Simulation summary

| Compound | Symmetry | System | Functional | Remark | Result |
|---|---|---|---|---|---|
| 2H-MoS2 | #194 | Re replacing Mo, 1 in 8 | DFT (PBEsol) | doubtful: it includes the strain energy of another functional's geometry | substitution energy 1.89 eV |
| NiAgIn4 | I422 | - | DFT (PBE) | - | bulk modulus K 66 GPa |
| Fe3NiPt2 | #12 | - | PET-OMat-S (machine-learned potential) | - | polycrystalline shear wave velocity 2.398 km s⁻¹; θ_D^el 338.3 K |
| BiLi5 | #155 | neutral Bi vacancy, 24-atom cell, Bi-rich | SCAN | - | formation energy 2.68 eV |